Computed values

HISS gives Re on Zr's site in monoclinic ZrO2 (P21/c) (net spin 1 μB at charge -2 and 0 μB at charge -3) (remark: one charge is never the lowest (negative U); the spin is unsure; one vibration describes it poorly; such values missed their lab check) a Huang Rhys factor (charge -2, from the geometry of charge -3) of 48, an effective phonon energy (charge -2, along the -2/-3 configuration coordinate) of 21 meV, a Huang Rhys factor (charge -3, from the geometry of charge -2) of 36 and an effective phonon energy (charge -3, along the -2/-3 configuration coordinate) of 25 meV.
optB88-vdW//r²SCAN+rVV10 predicts that the reaction Ti(NMe2)4 → Ti(NMe2)3* + NMe2* (Ti(NMe2)4 = tetrakis(dimethylamido)titanium) on a-TiO2 with a surface OH coverage of 4.1 per nm² (cell footprint 1.46 nm²) (remark: not checked against measurements; one patch of a glass that a learned potential made) has a reaction energy (from the separated reactants to the adsorbed products, with the surface annealed) of -2.09 eV.
LAK on r²SCAN geometries predicts that an In atom (neighbours O at 2.09, 2.15, 2.17 and 2.19 Å; nearest metal Zn at 2.91 Å; 2.23 Å from the defect) at an O vacancy (charge +1; the missing O was bonded to 1 In, 1 Ga and 1 Zn; nearest metals Ga at 1.7 Å, In at 2.2 Å, Zn at 3.0 Å, Zn at 3.4 Å and Zn at 3.8 Å) in low-density non-crystalline InGaZnO4 (mass density 5.24 g/cm³) (remark: not checked against measurements; a learned potential made the glass; the isotropic part lacks core polarization; this form is never the stable one in HSE06) has an isotropic ¹¹⁵In hyperfine coupling of 425 MHz, a principal ¹¹⁵In hyperfine value (smallest in size) of 383 MHz, a principal ¹¹⁵In hyperfine value (middle in size) of 386 MHz and a principal ¹¹⁵In hyperfine value (largest in size) of 505 MHz.
optB88-vdW//r²SCAN+rVV10 gives the reaction RuO4 → RuO4* (between the inhibitors) at a full inhibitor layer of CF3COOH (bound by CF3COOH → C2O2F3* + ½ H2; 6.3 per nm²), less one molecule per cell, on Ru (0001), bare (cell footprint 1.57 nm²) (remark: not checked against measurements; the inhibitors move aside, over an unknown barrier; the top may be a constrained point on the way into the layer) a transition-state energy (relative to the separated reactants) of 0.60 eV and an activation barrier (from the adsorbed state) of 0.92 eV.
HSE06 gives P6_3mc BeO (stress-free, single domain) (remark: not checked against measurements) a piezoelectric constant d33 of 0.6 pm/V, a piezoelectric constant d31 of -0.4 pm/V, a piezoelectric constant d15 of -0.3 pm/V and a piezoelectric constant d33,f of a clamped film (along c) of 0.51 pm/V.
r²SCAN gives H interstitial at the (112) CTB in columbium (Nb) (Im-3m) (after shear displacement parallel to the boundary plane, starting from the ideal structure) (remark: not checked against measurements; the reference site may not be converged) a segregation energy (on the lowest site in the fault, negative if bound) of 0.048 eV and a segregation energy (on the lowest site near the fault, negative if bound) of 0.027 eV.
ωB97M-V//ωB97X-D3(BJ) predicts that the gas-phase dissociation MoOBr4⁺ (rearranged) → MoOBr3⁺ + Br (remark: not checked against measurements) has a dissociation energy at 0 K of 0.42 eV.
r²SCAN+rVV10 gives the reaction C2H2(g) → C2H2* (addition to dangling bonds; one C atom bonds to each site) at two neighbouring rebonded atoms at a step's foot (bare Si and bare Si) on otherwise hydrogen-terminated Si(001) 2x1 surface with rebonded SB-type steps (cell cross-section 4.73 nm² parallel to the surface) (remark: not checked against measurements) a reaction energy (from the separated reactants to the product) of -3.35 eV.